DFT results

cubic Na3SbSe3 (space group P213, cubic), neutral vacant Sb site (VSb), Sb-rich by r²SCAN+rVV10 => formation energy E_f 2.20 eV
hexagonal Y3CuSnS7 (yttrium copper tin sulfide) (space group P63, hexagonal), neutral vacant Cu site (VCu), Cu-rich by r²SCAN => formation energy E_f 1.40 eV
TaWMn4 (space group P-3m1), neutral Ta vacancy, Ta-rich by r²SCAN => formation energy E_f 4.17 eV
monoclinic Ba4Ga2O7 (barium gallium oxide) (space group P21/c, monoclinic), neutral vacant O site (VO), site 4e at 0.28 0.72 0.23, O-rich by r²SCAN => formation energy E_f 4.45 eV